Formula	Symmetry	System	Method	Isotropic ¹³C hyperfine coupling constant [MHz]	¹³C anisotropic hyperfine parameter b (A∥ = a + 2b) [MHz]	Voronoi spin population of the atom [electrons]
C	Fd-3m	Be on C's site next to Mg on C's site, charge +1, spin 1/2, about Cs symmetry, nucleus: C with 3 C at 1.48 to 1.52 Å and 1 Mg at 2.02 Å, with the most spin, mean of 2 alike	PBEsol on HSE06 geometries	49.6	34.7	0.297
3C-SiC	-	C-on-Si antisite defect next to an O-for-C substitution, 3C polytype, charge +1, spin 1/2, about C3v symmetry, nucleus: C with 4 Si at 1.87 to 1.89 Å, 3.55 Å from the atom with the most spin, mean of 3 alike	PBEsol on HSE06 geometries	12.9	0.13	0.002